DFT results

SnAuLa in F-43m, #216 was studied in HSE06, where its calculated E_g^dir equals 0.875 eV.
Within PBEsol, the (001) surface of CaBiO2Cl in P21/m (14.9 Å film) is found to have a calculated E_g^dir of 3.745 eV.
The (100) surface of Ba2MgS2I2 in I4/mmm (9.9 Å film) was studied in r2SCAN, where its calculated E_g^dir equals 3.268 eV.
MoWS3Te in Cm, #8 was studied in HSE06@PBE, where its calculated E_g^dir equals 1.680 eV.
Ga3InPAs3 in R3m, #160 was studied in HSE06, where its calculated E_g^dir equals 0.808 eV.
Within HLE17, the (110) facet of SrHN in I4mm, #107 (15.9 Å film) is found to have a calculated E_g^dir of 1.882 eV.
The (100) facet of ordered GaP0.8Sb0.2 in I-4, #82 (8.8 Å film) was studied in HSE06, where its calculated E_g^dir equals 1.716 eV.
Within r2SCAN+D4, RbSbF3Br in P-1, #2 is found to have a calculated E_g^dir of 4.383 eV.